DFT results

reaction Ru(cymene)(chd)* + O* → Ru(cyclo[C(C(CH3)2)CHCHC(CH3)CHCH])(chd)* + OH* on Ru(0001), chd: 1,3-cyclohexadiene, cymene: p-cymene by harmonic transition-state theory on RPBE//rev-vdW-DF2 (remark: a bond is so stretched that an adsorbate may be little more than its pieces) → log10(k_rev/s⁻¹) at 300 °C, per site at unit coverages -6.3
PF_ads → F_ads + P_ads on IrAl(110), Al/Ir-terminated by harmonic transition-state theory on optB88-vdW//rev-vdW-DF2 (remark: the same calculation in rev-vdW-DF2 missed its lab check on barriers; the saddle has no imaginary mode on a rigid slab; the saddle is mainly another motion than the bond's breaking) → log10(k_rev/s⁻¹) at 300 °C, per site at unit coverages 10.5
reaction of adsorbed MoO2Br2 with adsorbed Si to form adsorbed MoO2Br and adsorbed SiBr on the Si-terminated (112) surface of MoSi2 in the tetragonal structure by harmonic transition-state theory on rev-vdW-DF2 (remark: this method missed its lab check on barriers; the surface itself rearranges) → log10(k_rev/s⁻¹) at 300 °C, per site at unit coverages -1.0
N2O* dissociation to N2* + O* at the (110) surface of molybdenum by harmonic transition-state theory on rev-vdW-DF2 (remark: this method missed its lab check on barriers; it probably has a faster way to split; no saddle, as the path falls straight to the products; a reactant or product has no intact minimum) → log10(k_rev/s⁻¹) at 300 °C, per site at unit coverages -15.3
surface reaction Si3H8(ads) + Br(ads) → SiH3SiH2SiH2(ads) + HBr(ads) on Si-terminated C49 TiSi2(021) (a < c < b setting) by harmonic transition-state theory on RPBE//rev-vdW-DF2 → log10(k_rev/s⁻¹) at 300 °C, per site at unit coverages 11.2
reaction of adsorbed WO2Cl2 with adsorbed AlH3 to form adsorbed AlH3Cl and WO2Cl on W(110) by harmonic transition-state theory on r²SCAN+rVV10//rev-vdW-DF2 (remark: the same calculation in rev-vdW-DF2 missed its lab check on barriers) → log10(k_rev/s⁻¹) at 300 °C, per site at unit coverages -4.5
reaction BC* → B* + C* on Si-terminated IrSi(011) (axes b < a < c) by harmonic transition-state theory on optB88-vdW//rev-vdW-DF2 (remark: the same calculation in rev-vdW-DF2 missed its lab check on barriers) → log10(k_rev/s⁻¹) at 300 °C, per site at unit coverages 7.8
MoO2(NH2)Br* decomposition to MoO2(NH)Br* + H* over Mo/N-terminated β-Mo2N(001) by harmonic transition-state theory on rev-vdW-DF2 (remark: this method missed its lab check on barriers; the program warned about an electronic state) → log10(k_rev/s⁻¹) at 300 °C, per site at unit coverages 3.1
*SiF2N(CH3)2 → *SiFN(CH3)2 + *F on the Ni/Si-terminated NiSi(111) facet by harmonic transition-state theory on optB88-vdW//rev-vdW-DF2 (remark: the same calculation in rev-vdW-DF2 missed its lab check on barriers; the surface itself rearranges; no saddle, as the path falls straight to the products) → log10(k_rev/s⁻¹) at 300 °C, per site at unit coverages 5.8
reaction Co(tmeda)Cl2* → Co(CH3N(CH3)CH2CHN(CH3)CH3)Cl2* + H* on Si-terminated CoSi2(111), tmeda: tetramethylethylenediamine by harmonic transition-state theory on optB88-vdW//rev-vdW-DF2 (remark: the same calculation in rev-vdW-DF2 missed its lab check on barriers; a bond is so stretched that an adsorbate may be little more than its pieces; the path may rise further; the barrier may be too low, as DFT didn't follow the whole path; only an estimate, as no saddle converged) → log10(k_rev/s⁻¹) at 300 °C, per site at unit coverages -4.9
*AlHF2 → *AlHF + *F on the Al/Rh-terminated RhAl(110) facet by harmonic transition-state theory on optB88-vdW//rev-vdW-DF2 (remark: the same calculation in rev-vdW-DF2 missed its lab check on barriers; a bond is so stretched that an adsorbate may be little more than its pieces) → log10(k_rev/s⁻¹) at 300 °C, per site at unit coverages 9.8
SiCl3OC(CH3)(CHC(CH3)(O))(a) fragmentation to acac(a) + SiCl3(a) on (111)-oriented NiSi2 with a terminating layer of Si, acac: acetylacetonate by harmonic transition-state theory on optB88-vdW//rev-vdW-DF2 (remark: the same calculation in rev-vdW-DF2 missed its lab check on barriers; only an estimate, as no saddle converged) → log10(k_rev/s⁻¹) at 300 °C, per site at unit coverages -0.6, log10 of the fraction of gas-phase collisions with the surface that lead to reaction at 300 °C -1.0
the reaction acac* + CH3CH2OH* → Hacac* + CH3CH2O* on Rh(111), Hacac: acetylacetone (enol), acac: acetylacetonate by harmonic transition-state theory on r²SCAN+rVV10//rev-vdW-DF2 (remark: the same calculation in rev-vdW-DF2 missed its lab check on barriers; the slab's lower magnetic state isn't used) → log10(k_rev/s⁻¹) at 300 °C, per site at unit coverages 11.0
reaction Ti(CH3)Cp2* → TiCp2* + CH3* on Al-terminated Al3Ti(110) by harmonic transition-state theory on rev-vdW-DF2 (remark: this method missed its lab check on barriers; a bond is so stretched that an adsorbate may be little more than its pieces; only an estimate, as no saddle converged) → log10(k_rev/s⁻¹) at 300 °C, per site at unit coverages 10.2
reaction Al(acac)(CH3)* → Al(acac)* + CH3* on Al-terminated θ-CuAl2(001), acac: acetylacetonate by harmonic transition-state theory on RPBE//rev-vdW-DF2 (remark: the surface itself rearranges) → log10(k_rev/s⁻¹) at 300 °C, per site at unit coverages 11.3
reaction HiPr-amd* → iPr-amd* + H* on Co/Si-terminated CoSi(100), HiPr-amd: N,N'-diisopropylacetamidine, iPr-amd: N,N'-diisopropylacetamidinate by harmonic transition-state theory on RPBE//rev-vdW-DF2 → log10(k_rev/s⁻¹) at 300 °C, per site at unit coverages 4.6, log10 of the fraction of gas-phase collisions with the surface that lead to reaction at 300 °C -11.1
reaction of Ti(N(CH3)2)2Cl2* with AlH(CH3)2* to give Ti(N(CH3)2)2Cl* and AlH(CH3)2Cl* on Al-terminated γ-TiAl(110) by harmonic transition-state theory on optB88-vdW//rev-vdW-DF2 (remark: the same calculation in rev-vdW-DF2 missed its lab check on barriers; a bond is so stretched that an adsorbate may be little more than its pieces; the saddle is only one stage's, and another may be higher; DFT didn't follow the whole path) → log10(k_rev/s⁻¹) at 300 °C, per site at unit coverages 7.5
CHCHCHCHCO* dissociation to CCHCHCHCO* + H* at the (0001) surface of cobalt by harmonic transition-state theory on r²SCAN+rVV10//rev-vdW-DF2 (remark: the same calculation in rev-vdW-DF2 missed its lab check on barriers; its magnetic state may differ from rev-vdW-DF2's) → log10(k_rev/s⁻¹) at 300 °C, per site at unit coverages 8.1
reaction Si3H8* → SiH3SiH2SiH2* + H* on Si-terminated ZrSi2(021) (axes c < a < b) by harmonic transition-state theory on optB88-vdW//rev-vdW-DF2 (remark: the same calculation in rev-vdW-DF2 missed its lab check on barriers) → log10(k_rev/s⁻¹) at 300 °C, per site at unit coverages 0.1, log10 of the fraction of gas-phase collisions with the surface that lead to reaction at 300 °C -0.2
dissociation of adsorbed SiI3N(CH3)2 into SiI2N(CH3)2* and I* on Si-terminated TaSi2(10-12) by harmonic transition-state theory on optB88-vdW//rev-vdW-DF2 (remark: the same calculation in rev-vdW-DF2 missed its lab check on barriers; the surface itself rearranges) → log10(k_rev/s⁻¹) at 300 °C, per site at unit coverages -3.4
the reaction CCCC* → 2 C2* on Al-terminated Al3Ta(110) by harmonic transition-state theory on rev-vdW-DF2 (remark: this method missed its lab check on barriers; a lower minimum than the products' lies just after the saddle) → log10(k_rev/s⁻¹) at 300 °C, per site at unit coverages 9.6
the reaction Al(CH3)2I* → Al(CH3)I* + CH3* on Cu(111) by harmonic transition-state theory on r²SCAN+rVV10//rev-vdW-DF2 (remark: the same calculation in rev-vdW-DF2 missed its lab check on barriers; a bond is so stretched that an adsorbate may be little more than its pieces) → log10(k_rev/s⁻¹) at 300 °C, per site at unit coverages 9.3
*Al(CH3)3Br → *Al(CH3)3 + *Br on the Al/Sc-terminated Al3Sc(111) facet by harmonic transition-state theory on optB88-vdW//rev-vdW-DF2 (remark: the same calculation in rev-vdW-DF2 missed its lab check on barriers) → log10(k_rev/s⁻¹) at 300 °C, per site at unit coverages 9.5
reaction cod* → cyclo[CH2CH2CHCHCH2CHCHCH]* + H* on Si-terminated PtSi(011) (axes b < a < c), cod: 1,5-cyclooctadiene by harmonic transition-state theory on r²SCAN+rVV10//rev-vdW-DF2 (remark: the same calculation in rev-vdW-DF2 missed its lab check on barriers; the surface itself rearranges) → log10(k_rev/s⁻¹) at 300 °C, per site at unit coverages -1.1